Simulation summary

PBEsol on HSE06 geometries predicts that Ir on Ti's site in tetragonal SrTiO3 in I4/mcm (charge +2, spin 3/2, about C1 symmetry, nucleus: Ir with 6 O at 1.89 to 1.92 Å, part of the defect and with the most spin) (remark: transition-metal guests' couplings missed their lab check; some of the distortion may be the host's own; the orbital term is left out, and may be large; the isotropic part lacks core polarization) has an anisotropic ¹⁹³Ir hyperfine constant b (A∥ = a + 2b) of 0.07 MHz.